Simulation summary

A neutral vacancy on the Sr sublattice in Rh4SrSi3 (P4/mmm) (32-atom cell, from the pure elements) was studied in r2SCAN+rVV10+SOC (remark: doubtful: it includes the strain energy of another functional's geometry), where its formation energy equals 3.94 eV. Pb substituting for La in MgLa2GeO6 (R-3) (1 in 6) was studied in r²SCAN, where its net spin moment of the cell equals 1 μB and its largest spin moment on one atom equals 0.207 μB. Nb2Te3 (P21/m) was studied in HSE, where its density of states within about 0.4 eV of the Fermi level equals 0.363 states/eV per atom. Cu substituting for In in beta-InSe (P63/mmc) (1 in 16) was studied in r2SCAN+rVV10, where its computed gap between filled and empty levels equals 0.242 eV. Within GGA-PBEsol, CuZrLa (Cmcm) is found to have a lowest optical phonon at the zone centre (negative if imaginary) of 41.26 cm⁻¹. Within r²SCAN, the (010) surface plane of In3Mg2Ca3 (Immm) (12.3 Å film) is found to have a density of states within about 0.2 eV of the Fermi level of 0.576 states/eV per atom. An Al-for-Ge substitution (site 7 of 7) in ordered Sn0.125Ge0.875 (Imm2) (1 in 28) was studied in HISS, where its density of states within about 0.4 eV of the Fermi level equals 0.103 states/eV per atom. Within HSE, the (100) surface plane of HgCd4SSe4 (Imm2) (8.6 Å film) is found to have a mean distance to the nearest neighbour of 2.575 Å, a distance between the film's outermost nuclei of 7.089 Å and a shortest distance between two atoms of 2.490 Å. Within r2SCAN+D3(BJ), a neutral Cu-on-Nb antisite in NbPd6Cu (P4/mmm) (32-atom cell) is found to have a density of states within about 0.4 eV of the Fermi level of 0.826 states/eV per atom. Rb2PdPtO4 (Amm2) was studied in r²SCAN, where its formation energy equals -0.99 eV/atom. The (100) surface plane of RhZr4Ge (I422) (9.8 Å film) was studied in r²SCAN, where its surface energy equals 2.08 J/m2. Within PBEsol+DMFT, HfCrAl4 (Pmma) is found to have a largest lasting moment of a d shell in the paramagnet of 1.066 μB and a largest instantaneous moment of a d shell of 2.199 μB. Within GGA-PBEsol, Cd2ZnBeSeTe3 (Cm) is found to have a hole mass (harmonic mean over directions) of 0.230 m_e, a shear modulus (Hill average) of 19.65 GPa, a Young's modulus (Hill average) of 52.01 GPa, a highest zone-centre vibration of the computed cell of 427.8 cm⁻¹, an energy of mixing from BeZn3SeTe3 and BeCd3SeTe3 in the Cm structure of 6.857 meV/atom and a Poisson's ratio (Hill average) of 0.323. Within BEEF-vdW, a Zn-for-Al substitution in AlCuCr (P4/nmm) (1 in 8) is found to have a substitution energy of 0.70 eV. NiC4N2H8O4 (C2/m) was studied in HSE, where its hole mass (harmonic mean over directions) equals 1.297 m_e and its largest spin moment on one atom equals 1.736 μB. Within HSE, the (10-11) surface plane of AlB2-type YB2 (20.5 Å film) (remark: doubtful: it includes the strain energy of another functional's geometry) is found to have a surface energy of 1.86 J/m2.